Computed values

At the scalar-relativistic r2SCAN level, a pair of neutral Os and Tl atoms in vacuum (lowest-energy spin-unrestricted solution found) shows a ⟨S²⟩ at 1 Å of 0.76, a ⟨S²⟩ at 1.1 Å of 0.75, a ⟨S²⟩ at 1.2 Å of 0.76, a ⟨S²⟩ at 1.3 Å of 0.93, a ⟨S²⟩ at 1.4 Å of 0.81 and a ⟨S²⟩ at 1.5 Å of 0.77. At the binary-encounter-Bethe (BEB) theory on G0W0 levels//ωB97X-D3(BJ) level, gaseous AlPhCl (name: chloro(phenyl)aluminium) (remark: not checked against measurements) shows an electron collisional ionisation rate coefficient in a Maxwellian plasma with kT_e = 2 eV of 8.6e-16 m³/s, an electron collisional ionisation rate coefficient in a Maxwellian plasma with kT_e = 3 eV of 6e-15 m³/s, an electron collisional ionisation rate coefficient in a Maxwellian plasma with kT_e = 5 eV of 3.4e-14 m³/s and an electron collisional ionisation rate coefficient in a Maxwellian plasma with kT_e = 10 eV of 1.6e-13 m³/s. According to rev-vdW-DF2, the band of the Hf-Cl stretch of Cl bonded to Hf (mixed with the motion of the slab's own bonds; 2 modes per cell) at the reacting site after the step HfCl4 → HfCl3* + Cl* on (0001)-oriented α-Al2O3 with a bare surface (A_cell = 1.4 nm²) (remark: such values missed their lab check in r2SCAN+rVV10; other bonds also changed, which the equation doesn't show; the product may have lower forms; less sure, as it couples to atoms that were held) has an intensity-weighted centroid of the harmonic frequencies of 377 1/cm. At the r2SCAN+rVV10 with HSE06 band edges level, Sb-site Re in rhombohedral Sb2Te3 [R-3m, No. 166] (remark: an unsure finite-size correction; spin-orbit coupling matters here, and is left out; less sure for a partly filled d or f shell; a lower state may be missing; a charge may not be stable; this method missed its lab check) shows a (+/0) CTL above the VBM of 0.27 eV and a (+/0) CTL below the CBM of 0.16 eV.